Crystal & Symmetry & Case & Theory & Remark & Result \\
\hline
monoclinic Al$_{6}$Cu$_{2}$Ir & P2/m, No. 10 & at 8 GPa & r2SCAN meta-GGA & - & electronic DOS in a window of about ±0.2 eV centered on the Fermi energy 0.292 states/eV per atom \\
GaVGe2 & R3m & - & DFT (PBEsol) & - & electronic DOS in a window of about ±0.2 eV centered on the Fermi energy 0.716 states/eV per atom; average v$_{F}$ 4.209 10⁵ m/s \\
MoTiTe$_{4}$ & - & 2D sheet, +2% uniaxial strain along a shortest lattice vector & DFT-LDA & - & electronic DOS in a window of about ±0.2 eV centered on the Fermi energy 0.747 states/eV per atom \\
CsCl-type ruthenium monosilicide & - & - & DFT (PBEsol) & - & electronic DOS in a window of about ±0.2 eV centered on the Fermi energy 0.116 states/eV per atom; shear modulus (VRH average) 120.6 GPa; E$_{VRH}$ 316.2 GPa; elastic stiffness coefficient c$_{11}$ 540.2 GPa; elastic stiffness coefficient c$_{12}$ 148.3 GPa; elastic stiffness coefficient c$_{44}$ 86.20 GPa \\
MAX-phase Nb$_{2}$CGa & - & - & r2SCAN meta-GGA & - & electronic DOS in a window of about ±0.2 eV centered on the Fermi energy 0.417 states/eV per atom \\
Ta2W2Mo & Fmm2 & -2.4% uniaxial strain along [001] & rev-vdW-DF2 & - & electronic DOS in a window of about ±0.2 eV centered on the Fermi energy 0.555 states/eV per atom; strain-induced change in total energy 8.391 meV/atom; longitudinal stress in uniaxial tension (+) or compression (−) -6.767 GPa \\
cubic Ta$_{3}$SiGe$_{4}$ & P$\bar{4}$3m, No. 215 & - & DFT (PBE) & - & electronic DOS in a window of about ±0.2 eV centered on the Fermi energy 0.699 states/eV per atom \\
monoclinic Ni$_{2}$PtHfSi$_{4}$ & Pm, No. 6 & - & TPSS & - & electronic DOS in a window of about ±0.2 eV centered on the Fermi energy 0.360 states/eV per atom \\
cubic SnAuNi$_{2}$ & Fm$\bar{3}$m, No. 225 & - & BLYP & - & electronic DOS in a window of about ±0.2 eV centered on the Fermi energy 0.597 states/eV per atom; average v$_{F}$ 6.099 10⁵ m/s \\
orthorhombic Ni$_{3}$Pt$_{3}$Fe$_{2}$ & Cmmm, No. 65 & at 15 GPa & DFT (PBE) & - & electronic DOS in a window of about ±0.2 eV centered on the Fermi energy 0.831 states/eV per atom; spin polarisation of the electronic states near the Fermi level -54.04 %; maximum spin magnetic moment on a single atom 3.019 μ_B \\
rhombohedral In$_{2}$Ni$_{4}$MnSc & R$\bar{3}$m, No. 166 & +0.75% biaxial strain in the (0001) plane & DFT (PBE) & - & electronic DOS in a window of about ±0.2 eV centered on the Fermi energy 0.622 states/eV per atom; spin polarisation of the electronic states near the Fermi level -22.28 %; maximum spin magnetic moment on a single atom 3.631 μ_B; strain-induced change in total energy 1.243 meV/atom; mean in-plane normal stress in the tension-positive convention 1.835 GPa \\
monoclinic ordered In$_{0.5}$Al$_{0.5}$Sb & Cm, No. 8 & -0.5% biaxial strain in the (100) plane & LDA (VWN) & - & electronic DOS in a window of about ±0.2 eV centered on the Fermi energy 0.441 states/eV per atom \\
orthorhombic Al$_{4}$Cu$_{2}$NiPt & Pmm2, No. 25 & +4.5% shear strain between [001] and [010] & BLYP & - & electronic DOS in a window of about ±0.2 eV centered on the Fermi energy 0.252 states/eV per atom \\
Ti3Cr2N5 & C2/m & - & r2SCAN meta-GGA & - & electronic DOS in a window of about ±0.2 eV centered on the Fermi energy 0.327 states/eV per atom; spin polarisation of the electronic states near the Fermi level -13.52 %; maximum spin magnetic moment on a single atom 2.508 μ_B \\
orthorhombic TiCoK$_{2}$O$_{4}$ & Pmm2, No. 25 & at 4 GPa & DFT (PBEsol) & doubtful & electronic DOS in a window of about ±0.2 eV centered on the Fermi energy 0.176 states/eV per atom; spin polarisation of the electronic states near the Fermi level -3.58 %; maximum spin magnetic moment on a single atom 0.261 μ_B \\
InGaBi2 & P-4m2 & - & revPBE & doubtful & electronic DOS in a window of about ±0.2 eV centered on the Fermi energy 0.098 states/eV per atom \\